First-principles data

RhSi (space group Pnma, No. 62), Pt impurity, chemical potentials bounded by the elemental phases or spontaneous vacancy formation, competing compounds not considered
functional: optB86b-vdW on r²SCAN geometries
remark: the same calculation in r2SCAN missed its lab check; this route is in doubt
equilibrium activation energy for diffusion by the Si vacancy mechanism, relative to its most stable site (Rh-rich limit): 2.85 eV
equilibrium activation energy for diffusion by the Si vacancy mechanism, relative to its most stable site (Si-rich limit): 7.56 eV